Relaxed structures from a DFT study of these cases:
- an N vacancy with added H near the interface of Si3N4 on the polar faces of Al0.25Ga0.75N
- an N vacancy near the interface of Si3N4 on the polar faces of Al0.25Ga0.75N

They can include metastable forms and reference structures, such as a clean host or a free molecule. Learned potentials proposed many of the starting structures, and made any amorphous part.

A periodic cell (Al20Ga55H22N145Si50, charge +4), relaxed in r2SCAN:
292
Lattice="11.4786 0 0 -0.4415 11.4701 0 -0.3003 -0.2072 23.7841" pbc="T T T"
H 7.326 10.294 0.027
N 10.196 1.189 0.483
N 0.039 6.627 0.56
N 9.171 4.4 0.69
N 6.995 1.978 0.78
N 3.839 2.712 0.837
N 6.09 5.024 0.77
N 10.569 9.675 0.835
N 4.305 11.086 0.769
N 0.746 3.514 0.857
N 8.311 7.367 0.938
N 5.253 8.042 0.919
N 2.132 8.894 0.85
N 1.642 0.413 0.951
N 3.105 5.802 0.955
N 7.478 10.415 1.017
Ga 8.741 2.493 1.254
Al 9.259 10.96 1.331
Ga 6.545 0.274 1.418
Ga 3.364 0.892 1.445
Al 0.409 1.67 1.366
Ga 5.696 3.183 1.404
Ga 10.95 4.865 1.417
Ga 1.8 7.047 1.384
Ga 10.144 7.857 1.353
Al 0.848 10.184 1.421
Ga 2.584 4.094 1.464
Ga 7.837 5.57 1.457
Al 4.767 6.27 1.457
Ga 3.911 9.332 1.494
Ga 6.993 8.627 1.558
N 0.371 1.751 3.282
N 8.804 2.513 3.261
N 10.978 4.845 3.33
N 10.117 7.841 3.316
N 0.874 10.075 3.337
N 9.244 10.934 3.251
N 6.544 0.205 3.372
N 3.507 0.953 3.391
N 5.679 3.32 3.363
N 2.591 4.052 3.413
N 7.841 5.546 3.384
N 4.84 6.327 3.382
N 1.749 7.111 3.387
N 3.914 9.322 3.425
N 6.966 8.61 3.471
Ga 1.701 0.444 3.912
Ga 10.112 1.242 3.943
Ga 7.013 2.011 3.927
Al 3.059 5.826 3.919
Ga 10.564 9.648 3.937
Ga 3.921 2.752 3.984
Ga 0.821 3.514 3.963
Ga 9.215 4.283 3.954
Al 6.103 5.055 3.976
Ga -0.016 6.608 3.996
Ga 8.348 7.34 3.985
Al 5.23 8.077 4.014
Al 2.156 8.857 3.993
Ga 7.47 10.435 3.966
Ga 4.362 11.143 4.029
N 1.719 0.46 5.898
N 10.12 1.23 5.906
N 7.016 1.961 5.91
N 3.925 2.751 5.937
N 0.802 3.541 5.929
N 9.278 4.299 5.917
N 6.135 5.043 5.873
N 3.026 5.843 5.857
N 8.363 7.36 5.945
N 5.214 8.13 5.906
N 2.19 8.855 5.907
N 10.56 9.649 5.91
N 7.445 10.458 5.932
N -0.006 6.56 5.969
N 4.395 11.132 5.994
Al 6.572 0.221 6.521
Ga 3.48 0.966 6.544
Ga 0.412 1.734 6.543
Ga 8.785 2.5 6.507
Ga 5.698 3.257 6.524
Ga 2.598 4.049 6.504
Al 11.011 4.796 6.509
Ga 7.9 5.549 6.49
Ga 4.801 6.317 6.503
Al 1.755 7.097 6.477
Ga 10.143 7.871 6.528
Ga 6.996 8.65 6.486
Al 3.918 9.371 6.513
Ga 0.866 10.149 6.528
Ga 9.231 10.924 6.524
N 6.572 0.228 8.443
N 11.035 4.785 8.425
N 1.773 7.1 8.386
N 3.95 9.337 8.42
N 3.455 1.006 8.528
N 0.451 1.691 8.535
N 8.794 2.511 8.472
N 5.673 3.287 8.505
N 2.649 4.005 8.484
N 7.87 5.549 8.458
N 4.867 6.314 8.484
N 10.146 7.906 8.543
N 6.972 8.635 8.459
N 0.886 10.196 8.537
N 9.238 10.927 8.504
Ga 9.253 4.307 9.016
Al 6.142 5.031 9.036
Ga 0.033 6.574 8.979
Ga 8.318 7.359 8.958
Al 5.244 8.092 9.001
Ga 4.344 11.147 9.031
Ga 10.123 1.248 9.099
Ga 7.021 2.006 9.09
Al 3.941 2.757 9.074
Ga 0.886 3.5 9.097
Ga 3.066 5.807 9.061
Ga 2.191 8.861 9.099
Ga 10.599 9.733 9.109
Ga 7.453 10.423 9.06
Al 1.76 0.462 9.155
N 8.372 7.391 10.941
N 5.239 8.093 10.908
N 3.955 2.765 10.995
N 9.285 4.331 10.98
N 6.191 5.019 10.963
N 3.01 5.834 11.026
N 0.052 6.639 10.974
N 7.461 10.418 11.047
N 4.302 11.067 10.993
N 1.737 0.452 11.115
N 10.11 1.297 11.059
N 7.097 1.996 11.091
N 0.862 3.479 11.115
N 2.216 8.811 11.093
Ga 10.163 7.91 11.221
N 10.582 9.745 11.315
Ga 11.069 4.861 11.519
Ga 7.939 5.601 11.492
Ga 4.821 6.28 11.523
Ga 6.993 8.621 11.491
Ga 6.5 0.184 11.581
Ga 3.535 0.979 11.648
Al 0.391 1.699 11.646
Al 8.846 2.59 11.591
Ga 5.72 3.239 11.625
Al 3.965 9.296 11.563
Ga 2.639 4.04 11.713
Al 1.751 7.077 11.673
Ga 9.14 11.054 11.748
Ga 0.996 10.125 11.871
H 0.253 1.476 13.223
H 3.936 1.206 13.328
N 6.062 -0.036 13.403
N 9.045 3.005 13.404
N 6.907 8.286 13.422
N 11.091 5.133 13.543
N 8.423 5.873 13.459
N 5.004 6.125 13.452
N 2.894 4.247 13.616
N 1.637 7.129 13.577
N 4.109 8.783 13.558
N 5.54 3.192 13.694
N 8.991 0.047 13.796
H 0.102 4.247 13.765
N 1.572 9.811 13.817
H 4.389 9.73 13.885
H 6.498 3.404 13.989
Si 9.397 4.576 13.98
Si 5.405 7.646 14.042
Si 8.046 7.312 14.093
Si 4.504 4.652 14.162
Si 2.496 8.427 14.316
H 9.299 11.057 14.344
Si 5.434 1.321 14.352
H 0.406 2.431 14.363
Si 6.917 11.28 14.475
Si 8.794 1.773 14.572
Si 0.673 6.235 14.601
N 0.541 3.192 15.05
Si 2.159 3.709 15.041
N 7.183 1.462 15.066
Si 0.879 10.536 15.128
H 9.113 9.015 15.289
N 1.474 0.728 15.397
N 9.282 4.326 15.632
N 8.648 8.123 15.591
N 10.645 10.528 15.574
N 3.361 2.652 15.655
N 4.608 0.408 15.764
N 10.025 1.762 15.817
N 5.782 7.643 15.753
N 6.587 10.242 15.772
N 4.589 4.845 15.887
N -0.317 6.736 15.93
N 1.754 5.287 15.98
N 2.869 7.996 15.985
Si 10.62 3.347 16.09
Si -0.159 0.727 16.161
Si 2.981 1.106 16.165
H 9.161 5.087 16.29
Si 6.998 8.715 16.334
Si 4.434 3.36 16.822
Si 9.95 7.564 16.832
Si 4.418 7.901 16.767
N 1.322 9.956 16.756
Si 5.245 10.896 16.797
H 6.337 2.147 16.912
Si 3.328 5.453 16.932
Si 0.421 5.624 17.152
Si -0.303 10.17 17.227
N 4.283 9.541 17.384
N 11.077 4.109 17.531
Si 2.546 9.12 17.503
N 5.593 2.394 17.572
H 6.821 6.028 17.655
N 2.53 1.355 17.783
N 10.348 8.886 17.841
N -0.147 0.279 17.884
N 3.249 4.044 17.912
N 9.392 6.407 17.913
N 3.993 6.676 17.92
N 6.833 0.148 18.027
N 7.129 8.778 18.003
H 2.033 0.607 18.245
N 0.599 6.682 18.492
H 8.695 2.082 18.582
Si 7.908 5.963 18.648
Si 2.586 2.741 18.782
Si 7.358 10.392 18.759
Si 5.857 1.298 19.006
N 9.615 2.153 19.007
Si 10.029 3.821 18.99
N 8.341 4.404 19.189
N 2.087 8.819 19.206
Si 10.358 0.652 19.328
Si 10.544 6.473 19.288
N 8.97 10.646 19.369
Si 6.491 8.118 19.59
Si 10.093 9.278 19.556
Si 4.254 6.25 19.67
N 4.934 -0.063 19.773
N 1.251 3.01 19.848
N 3.8 2.325 19.903
Si 1.601 7.246 19.862
N 5.396 4.885 19.957
N 10.898 4.941 19.964
N 7.488 6.845 20.08
N 4.873 7.908 20.08
N 6.375 2.469 20.221
N 2.56 5.838 20.152
N 9.869 7.743 20.181
N 6.61 9.753 20.161
Si 7.093 4.025 20.304
N 2.119 0.317 20.352
Si 1.109 4.629 20.519
N -0.04 9.87 20.48
Si 1.709 10.06 20.459
Si 3.748 0.764 20.625
Si 4.868 3.374 20.606
Si 4.752 9.743 20.655
Si 1.104 1.576 20.944
N 10.975 0.902 21.025
H -0.397 10.682 21.007
N 0.682 7.349 21.43
Si 8.668 7.348 21.351
H 0.156 8.223 21.399
N 3.12 9.868 21.528
Si 7.231 10.096 21.779
N 8.347 0.275 22.017
N 7.332 4.316 22.027
N 0.755 4.82 22.211
N 9.53 6.018 22.229
N 8.171 8.737 22.156
N 5.505 10.151 22.242
N 4.061 0.953 22.298
N 4.486 3.653 22.254
H 7.545 0.819 22.362
Si 9.786 1.24 22.411
N 1.657 2.291 22.407
N 10.095 3.021 22.381
H 5.459 6.129 22.374
Si -0.179 6.231 22.545
Si 8.943 4.387 22.705
Si 5.75 4.747 22.809
Si 4.035 10.84 22.81
Si 3.415 2.413 22.907
Si 0.354 3.335 22.925
H 1.907 8.667 23.613
H 10.227 9.448 23.594
H 7.949 7.31 23.711
H 4.988 7.891 23.682

A periodic cell (Al20Ga55H22N145Si50, charge +4), relaxed in r2SCAN:
292
Lattice="11.4786 0 0 -0.4415 11.4701 0 -0.3003 -0.2072 23.7841" pbc="T T T"
H 7.328 10.299 0.025
N 10.197 1.192 0.482
N 0.038 6.629 0.56
N 9.172 4.402 0.689
N 6.996 1.979 0.776
N 3.84 2.714 0.837
N 6.092 5.026 0.77
N 2.133 8.895 0.849
N 10.571 9.677 0.833
N 4.307 11.087 0.767
N 1.644 0.414 0.948
N 0.746 3.515 0.858
N 8.313 7.369 0.935
N 5.254 8.043 0.917
N 3.105 5.803 0.951
N 7.48 10.417 1.015
Ga 8.741 2.494 1.256
Al 9.26 10.962 1.33
Ga 6.548 0.275 1.418
Ga 3.365 0.894 1.445
Al 0.411 1.67 1.367
Ga 5.697 3.184 1.405
Ga 10.95 4.867 1.419
Ga 1.801 7.049 1.384
Ga 10.144 7.86 1.354
Al 0.85 10.185 1.42
Ga 2.586 4.096 1.465
Ga 7.838 5.572 1.457
Al 4.768 6.272 1.456
Ga 3.912 9.333 1.494
Ga 6.994 8.629 1.557
N 9.246 10.935 3.248
N 0.372 1.752 3.282
N 8.806 2.514 3.261
N 10.979 4.846 3.33
N 10.118 7.842 3.314
N 0.876 10.076 3.336
N 6.546 0.206 3.371
N 3.509 0.954 3.39
N 5.681 3.321 3.362
N 2.593 4.053 3.413
N 7.843 5.547 3.382
N 4.841 6.328 3.38
N 1.751 7.112 3.386
N 3.916 9.323 3.424
N 6.968 8.611 3.469
Ga 1.703 0.445 3.913
Ga 10.113 1.242 3.943
Ga 7.014 2.012 3.928
Al 3.061 5.827 3.92
Ga 10.565 9.649 3.936
Ga 3.923 2.753 3.984
Ga 0.823 3.514 3.963
Ga 9.217 4.284 3.954
Al 6.105 5.056 3.975
Ga -0.014 6.609 3.996
Ga 8.35 7.341 3.985
Al 5.232 8.079 4.012
Al 2.158 8.858 3.993
Ga 7.471 10.436 3.965
Ga 4.365 11.144 4.028
N 1.722 0.461 5.898
N 10.122 1.23 5.906
N 7.018 1.961 5.911
N 3.928 2.751 5.936
N 0.804 3.541 5.929
N 9.28 4.299 5.917
N 6.138 5.043 5.871
N 3.028 5.843 5.857
N 8.365 7.36 5.943
N 5.216 8.13 5.903
N 2.192 8.855 5.906
N 10.562 9.651 5.908
N 7.447 10.459 5.93
N -0.004 6.561 5.968
N 4.399 11.133 5.993
Al 6.575 0.22 6.523
Ga 3.483 0.966 6.545
Ga 0.413 1.734 6.543
Ga 8.788 2.5 6.509
Ga 5.701 3.257 6.525
Ga 2.601 4.048 6.502
Al 11.013 4.796 6.509
Ga 7.903 5.55 6.489
Ga 4.805 6.318 6.503
Al 1.757 7.098 6.476
Ga 10.144 7.872 6.526
Ga 6.998 8.651 6.485
Al 3.921 9.372 6.512
Ga 0.867 10.15 6.527
Ga 9.232 10.924 6.526
N 6.577 0.226 8.444
N 11.038 4.786 8.426
N 1.775 7.1 8.386
N 3.954 9.337 8.418
N 3.458 1.005 8.527
N 0.451 1.69 8.535
N 8.798 2.509 8.473
N 5.677 3.286 8.505
N 2.652 4.003 8.482
N 7.874 5.549 8.455
N 4.872 6.314 8.482
N 10.149 7.907 8.537
N 6.974 8.635 8.454
N 0.887 10.197 8.534
N 9.239 10.926 8.505
Ga 9.254 4.306 9.016
Al 6.146 5.031 9.037
Ga 0.033 6.578 8.976
Ga 8.319 7.362 8.956
Al 5.248 8.093 9.002
Ga 4.348 11.147 9.033
Ga 10.124 1.246 9.104
Ga 7.024 2.005 9.092
Al 3.945 2.755 9.073
Ga 0.889 3.498 9.092
Ga 3.071 5.806 9.055
Ga 2.194 8.864 9.093
Ga 10.601 9.732 9.114
Ga 7.456 10.418 9.069
Al 1.763 0.461 9.154
N 8.374 7.394 10.928
N 5.242 8.092 10.906
N 3.958 2.764 10.995
N 9.289 4.327 10.979
N 6.197 5.018 10.962
N 3.013 5.83 11.018
N 0.053 6.641 10.975
N 4.307 11.068 10.992
N 1.74 0.452 11.112
N 10.111 1.294 11.067
N 7.101 1.994 11.095
N 0.865 3.476 11.114
N 2.219 8.816 11.086
N 7.464 10.41 11.055
Ga 10.158 7.91 11.227
N 10.585 9.744 11.307
Ga 11.073 4.859 11.498
Ga 7.945 5.61 11.498
Ga 4.826 6.28 11.52
Ga 6.997 8.611 11.518
Ga 6.505 0.179 11.584
Al 0.394 1.695 11.644
Al 8.848 2.589 11.595
Ga 5.724 3.239 11.622
Al 3.97 9.296 11.557
Ga 3.538 0.977 11.657
Ga 2.643 4.038 11.702
Al 1.76 7.082 11.65
Ga 9.142 11.047 11.763
Ga 0.992 10.126 11.864
H 0.264 1.476 13.225
H 3.928 1.193 13.319
N 6.074 -0.043 13.407
N 9.049 3.005 13.417
N 8.434 5.879 13.419
N 4.983 6.119 13.448
N 6.9 8.245 13.428
N -0.368 5.128 13.55
N 2.882 4.247 13.617
N 1.667 7.129 13.559
N 4.105 8.79 13.55
N 5.539 3.186 13.7
N 9.006 0.034 13.809
H 0.094 4.225 13.77
N 1.548 9.809 13.817
H 4.402 9.733 13.875
H 6.497 3.41 13.989
Si 9.384 4.591 13.962
Si 5.396 7.639 14.044
Si 8.053 7.294 14.143
Si 4.5 4.65 14.159
Si 2.499 8.446 14.304
Si 5.469 1.314 14.36
H 0.406 2.421 14.355
H 9.296 11.014 14.368
Si 0.739 6.172 14.536
Si 6.932 11.249 14.482
Si 8.807 1.751 14.569
N 0.547 3.18 15.047
Si 2.167 3.68 15.035
N 7.197 1.448 15.068
Si 0.86 10.546 15.127
N 1.502 0.73 15.406
N 9.352 4.404 15.623
N 10.639 10.585 15.563
N 3.373 2.651 15.66
N 8.516 7.908 15.653
N 4.625 0.411 15.763
N 10.025 1.784 15.829
N 5.712 7.659 15.751
N 6.587 10.213 15.772
N 4.585 4.846 15.887
N 1.734 5.284 15.971
N -0.212 6.896 15.958
N 2.818 8 15.988
Si 10.628 3.36 16.083
Si -0.143 0.755 16.165
Si 3.005 1.102 16.168
H 0.491 7.616 16.22
H 9.151 5.127 16.302
Si 7.022 8.659 16.3
Si 4.438 3.363 16.825
Si 9.77 7.615 16.815
Si 4.38 7.918 16.761
N 1.259 9.911 16.753
Si 5.257 10.88 16.785
H 6.334 2.144 16.911
Si 3.337 5.454 16.934
Si 0.453 5.582 17.209
Si -0.37 10.182 17.201
N 4.246 9.558 17.379
N 11.089 4.102 17.537
Si 2.522 9.145 17.517
N 5.594 2.398 17.576
H 6.838 6.017 17.644
N 2.537 1.35 17.785
N 10.297 8.889 17.826
N -0.154 0.289 17.889
N 3.239 4.044 17.91
N 9.416 6.387 17.912
N 3.971 6.686 17.92
N 6.83 0.144 18.02
N 7.112 8.773 17.991
H 2.007 0.611 18.226
N 0.622 6.695 18.488
H 8.7 2.092 18.586
Si 7.917 5.958 18.646
Si 7.352 10.381 18.743
Si 2.585 2.736 18.786
Si 5.862 1.291 19.004
N 9.617 2.159 19.02
Si 10.03 3.823 19.014
N 8.348 4.402 19.199
N 2.082 8.826 19.217
Si 10.354 0.653 19.333
Si 10.554 6.489 19.277
N 8.963 10.65 19.37
Si 6.491 8.119 19.573
Si 10.084 9.285 19.553
Si 4.255 6.254 19.67
N 4.934 -0.061 19.775
N 1.247 3.011 19.847
N 3.796 2.329 19.908
Si 1.613 7.254 19.881
N 5.396 4.886 19.951
N 10.915 4.957 19.956
N 7.492 6.847 20.071
N 4.874 7.907 20.076
N 6.374 2.469 20.218
N 2.563 5.839 20.164
N 9.873 7.746 20.176
N 6.61 9.751 20.156
Si 7.093 4.024 20.306
N 2.118 0.32 20.355
Si 1.118 4.631 20.528
N -0.046 9.874 20.479
Si 1.704 10.067 20.466
Si 3.749 0.766 20.626
Si 4.868 3.376 20.605
Si 4.755 9.744 20.652
Si 1.103 1.577 20.947
N 10.974 0.903 21.028
H -0.405 10.687 21.004
Si 8.668 7.348 21.345
N 0.684 7.354 21.435
H 0.157 8.228 21.4
N 3.12 9.871 21.529
Si 7.232 10.096 21.772
N 8.347 0.275 22.017
N 7.332 4.318 22.027
N 8.174 8.737 22.15
N 0.754 4.822 22.215
N 9.532 6.018 22.223
N 5.507 10.153 22.239
N 4.063 0.955 22.298
N 4.488 3.655 22.253
H 7.545 0.817 22.364
Si 9.785 1.241 22.413
N 1.658 2.296 22.407
N 10.096 3.023 22.378
H 5.46 6.13 22.372
Si -0.181 6.234 22.548
Si 8.943 4.389 22.705
Si 5.75 4.748 22.811
Si 4.038 10.842 22.809
Si 3.417 2.415 22.908
Si 0.354 3.337 22.927
H 1.909 8.669 23.612
H 10.228 9.449 23.592
H 7.952 7.314 23.708
H 4.989 7.893 23.681

A periodic cell (Al20Ga55H22N145Si50, charge +4), relaxed in r2SCAN:
292
Lattice="11.4786 0 0 -0.4415 11.4701 0 -0.3003 -0.2072 23.7841" pbc="T T T"
H 7.334 10.286 0.029
N 10.198 1.193 0.482
N 0.041 6.63 0.561
N 9.173 4.404 0.688
N 6.997 1.979 0.783
N 3.84 2.715 0.836
N 6.093 5.027 0.771
N 2.135 8.896 0.85
N 10.571 9.677 0.835
N 4.306 11.088 0.768
N 0.748 3.517 0.856
N 8.313 7.369 0.939
N 5.255 8.044 0.921
N 1.644 0.414 0.954
N 3.107 5.803 0.961
N 7.481 10.415 1.019
Ga 8.745 2.494 1.248
Al 9.261 10.963 1.328
Ga 6.547 0.273 1.413
Ga 3.367 0.895 1.443
Al 0.411 1.672 1.363
Ga 5.697 3.185 1.401
Ga 10.951 4.868 1.414
Ga 1.801 7.049 1.382
Ga 10.146 7.859 1.351
Al 0.851 10.185 1.419
Ga 2.585 4.095 1.462
Ga 7.839 5.571 1.456
Al 4.771 6.272 1.456
Ga 3.913 9.334 1.493
Ga 6.995 8.628 1.56
N 0.373 1.75 3.281
N 8.807 2.511 3.26
N 10.98 4.844 3.328
N 10.118 7.841 3.316
N 0.876 10.074 3.337
N 9.246 10.933 3.25
N 6.546 0.202 3.372
N 3.51 0.952 3.391
N 5.681 3.318 3.363
N 2.593 4.05 3.413
N 7.843 5.545 3.384
N 4.843 6.327 3.383
N 1.751 7.11 3.387
N 3.917 9.321 3.426
N 6.968 8.609 3.474
Ga 1.703 0.443 3.909
Ga 10.114 1.241 3.939
Ga 7.016 2.009 3.921
Ga 9.219 4.28 3.949
Al 3.061 5.824 3.914
Ga 10.566 9.647 3.933
Ga 3.923 2.75 3.982
Ga 0.824 3.512 3.959
Al 6.105 5.052 3.973
Ga -0.013 6.607 3.992
Ga 8.351 7.339 3.984
Al 5.232 8.076 4.014
Al 2.158 8.856 3.991
Ga 7.472 10.434 3.964
Ga 4.365 11.142 4.026
N 1.723 0.457 5.898
N 10.124 1.225 5.905
N 7.019 1.955 5.909
N 3.927 2.746 5.937
N 0.805 3.536 5.928
N 9.281 4.293 5.914
N 6.137 5.037 5.871
N 3.027 5.838 5.855
N 8.365 7.356 5.948
N 5.217 8.126 5.91
N 2.192 8.852 5.907
N 10.563 9.646 5.908
N 7.448 10.454 5.935
N -0.003 6.556 5.966
N 4.398 11.129 5.995
Al 6.575 0.216 6.519
Ga 3.483 0.961 6.544
Ga 0.414 1.73 6.541
Ga 8.789 2.494 6.503
Ga 5.701 3.25 6.519
Ga 2.6 4.044 6.5
Al 11.015 4.791 6.504
Ga 7.904 5.542 6.482
Ga 4.802 6.311 6.497
Al 1.757 7.093 6.473
Ga 10.148 7.868 6.521
Ga 6.999 8.647 6.485
Al 3.919 9.369 6.512
Ga 0.868 10.147 6.526
Ga 9.235 10.92 6.522
N 6.576 0.22 8.446
N 11.04 4.779 8.421
N 1.775 7.095 8.384
N 3.951 9.333 8.422
N 3.46 0.997 8.532
N 0.454 1.685 8.535
N 8.798 2.501 8.469
N 5.675 3.276 8.502
N 2.652 3.997 8.483
N 7.873 5.538 8.451
N 4.868 6.305 8.48
N 10.152 7.901 8.538
N 6.975 8.628 8.47
N 0.887 10.192 8.537
N 9.242 10.92 8.504
Ga 8.33 7.345 8.938
Ga 9.259 4.296 9.008
Al 6.144 5.02 9.024
Ga 0.035 6.568 8.975
Al 5.238 8.082 8.987
Ga 4.35 11.14 9.037
Ga 10.128 1.24 9.101
Ga 7.025 2 9.088
Al 3.943 2.75 9.072
Ga 0.888 3.493 9.096
Ga 3.065 5.799 9.056
Ga 2.189 8.856 9.097
Ga 10.602 9.727 9.113
Ga 7.461 10.423 9.059
Al 1.762 0.456 9.155
N 8.382 7.371 10.926
N 5.236 8.076 10.904
N 3.958 2.757 10.996
N 9.29 4.318 10.968
N 6.193 5.005 10.95
N 3.008 5.827 11.024
N 0.053 6.632 10.968
N 4.315 11.056 11.007
N 1.743 0.447 11.117
N 10.114 1.285 11.062
N 7.103 1.984 11.09
N 0.864 3.472 11.114
N 2.216 8.805 11.091
N 7.47 10.402 11.065
Ga 10.169 7.903 11.227
N 10.586 9.738 11.316
Ga 7.001 8.592 11.395
Ga 11.07 4.854 11.519
Ga 7.943 5.584 11.477
Ga 4.82 6.258 11.505
Ga 6.512 0.178 11.598
Ga 3.54 0.971 11.645
Al 0.394 1.693 11.65
Al 8.852 2.58 11.588
Ga 5.725 3.227 11.621
Al 3.962 9.285 11.56
Ga 2.638 4.032 11.715
Al 1.748 7.073 11.673
Ga 9.153 11.048 11.776
Ga 0.997 10.121 11.879
H 0.257 1.472 13.226
H 3.967 1.196 13.332
N 6.11 -0.034 13.429
N 9.052 3.004 13.397
N 8.38 5.855 13.423
N 5.026 6.083 13.435
N 6.899 8.22 13.425
N 11.072 5.147 13.531
N 2.9 4.242 13.614
N 1.623 7.135 13.574
N 4.097 8.762 13.555
N 5.551 3.177 13.693
N 9.013 0.051 13.827
H 0.084 4.265 13.779
H 6.926 9.16 13.825
N 1.571 9.829 13.816
H 4.382 9.697 13.908
H 6.509 3.393 13.988
Si 9.381 4.581 13.965
Si 5.318 7.579 14.087
Si 4.507 4.619 14.167
Si 8.086 7.236 14.215
Si 2.465 8.436 14.325
Si 5.433 1.319 14.355
H 0.405 2.453 14.362
H 9.31 11.045 14.393
Si 6.951 11.338 14.536
Si 8.822 1.792 14.586
Si 0.648 6.252 14.602
N 0.539 3.22 15.039
Si 2.159 3.723 15.047
N 7.205 1.498 15.101
Si 0.879 10.571 15.125
N 1.502 0.762 15.388
N 9.278 4.346 15.62
N 10.658 10.592 15.556
N 3.376 2.67 15.657
N 8.532 7.937 15.663
N 4.621 0.412 15.761
N 10.043 1.792 15.828
N 5.732 7.67 15.753
N 6.603 10.206 15.751
N 4.593 4.857 15.886
N -0.333 6.753 15.925
N 1.751 5.303 15.979
N 2.845 8.013 15.987
Si 10.623 3.379 16.091
Si -0.134 0.761 16.167
Si 2.997 1.123 16.168
H 9.14 5.106 16.277
Si 7.045 8.666 16.341
Si 4.442 3.376 16.832
Si 9.872 7.585 16.782
Si 4.39 7.923 16.78
N 1.3 9.974 16.751
Si 5.248 10.879 16.79
H 6.34 2.154 16.909
Si 3.322 5.463 16.933
Si 0.408 5.66 17.148
Si -0.342 10.179 17.192
N 4.259 9.558 17.388
N 11.08 4.133 17.529
Si 2.518 9.143 17.506
N 5.597 2.4 17.572
H 6.832 6.041 17.657
N 2.536 1.367 17.784
N 10.316 8.895 17.814
N -0.146 0.29 17.882
N 3.252 4.054 17.915
N 9.41 6.414 17.922
N 3.985 6.686 17.921
N 6.829 0.141 18.011
N 7.108 8.78 18.013
H 2.017 0.623 18.228
N 0.608 6.704 18.492
H 8.706 2.103 18.574
Si 7.923 5.977 18.648
Si 2.586 2.752 18.786
Si 7.355 10.39 18.755
Si 5.862 1.299 19
N 9.623 2.17 19.009
Si 10.035 3.84 18.991
N 8.344 4.413 19.19
N 2.088 8.832 19.207
Si 10.358 0.662 19.32
Si 10.549 6.496 19.279
N 8.966 10.658 19.363
Si 10.092 9.288 19.531
Si 6.491 8.123 19.595
Si 4.252 6.258 19.672
N 4.938 -0.053 19.774
N 1.249 3.021 19.847
N 3.798 2.336 19.908
Si 1.603 7.258 19.862
N 5.396 4.893 19.957
N 10.904 4.962 19.963
N 7.491 6.852 20.085
N 4.872 7.914 20.084
N 6.377 2.475 20.215
N 2.561 5.849 20.158
N 9.873 7.76 20.181
N 6.61 9.761 20.165
Si 7.096 4.034 20.3
N 2.12 0.328 20.351
Si 1.109 4.643 20.517
N -0.041 9.882 20.463
Si 1.705 10.073 20.454
Si 3.75 0.773 20.624
Si 4.871 3.381 20.605
Si 4.752 9.75 20.655
Si 1.104 1.585 20.941
N 10.974 0.911 21.022
H -0.404 10.689 20.992
Si 8.672 7.361 21.349
N 0.685 7.362 21.434
H 0.153 8.233 21.396
N 3.119 9.878 21.526
Si 7.231 10.104 21.78
N 8.347 0.283 22.017
N 7.335 4.321 22.026
N 0.758 4.828 22.212
N 9.532 6.028 22.23
N 8.169 8.744 22.163
N 5.504 10.158 22.244
H 7.544 0.833 22.349
N 4.062 0.959 22.299
N 4.491 3.657 22.255
Si 9.788 1.247 22.405
N 1.658 2.298 22.407
N 10.098 3.028 22.381
H 5.462 6.135 22.378
Si -0.178 6.24 22.542
Si 8.945 4.396 22.701
Si 5.754 4.751 22.808
Si 4.033 10.845 22.807
Si 3.416 2.419 22.905
Si 0.356 3.343 22.922
H 1.909 8.668 23.612
H 10.227 9.449 23.594
H 7.951 7.314 23.712
H 4.991 7.894 23.684
